First-principles data

## VTiLaO6 (P3)
DFT (r2SCAN) results
ab-plane effective electron mass: 15 m_e
effective electron mass in the c direction: 26 m_e

## LaScAu4Al2 (R-3m)
DFT (r2SCAN) results
R(450 nm): 48 %
R(550 nm): 55 %
R(633 nm): 66 %
R(650 nm): 67 %

## Ni5Co24 (I-43m)
DFT (r2SCAN) results
bulk modulus: 211 GPa

## Ga2Mg2CaN4 (Cm)
DFT (r2SCAN) results
C44: 56.1 GPa
C55: 91.6 GPa
C66: 62.8 GPa
C15: 6.6 GPa
C25: -15.0 GPa
C35: -26.9 GPa